Simulation summary

amorphous InGaZnO_x (In/Ga/Zn molar ratio 1/3/2), O atom (bonded to 2 In, 1 Ga and 1 Zn; 3.37 Å from the defect) at an O vacancy (charge +2; the missing O was bonded to 2 Ga; nearest metals Ga at 1.6 Å, Ga at 2.7 Å, Zn at 2.8 Å, Ga at 3.1 Å and In at 3.5 Å)
functional: HSE06 on r2SCAN geometries
remark: such values missed their lab check; a learned potential made the glass; includes a lasting rearrangement of the glass
quadrupole coupling C_Q of ¹⁷O: -4.01 MHz